DFT results

compound, case, functional, remark, segregation energy relative to the most stable site in bulk Rh (negative = favourable) [eV]
diffusion of Pd along the Σ11 (113)[1-10] symmetric tilt GB in fcc Rh, -, RPBE, the same calculation in r2SCAN missed its lab check, -0.16
B diffusion along the coincidence interface of Rh(111) with Ti-terminated TiN(111), "matched at 16:13 surface cells, rotated by 13.9°, TiN strained by -0.4% and -0.4%", DFT (PBEsol), the same calculation in r2SCAN missed its lab check; an idealized interface, -0.32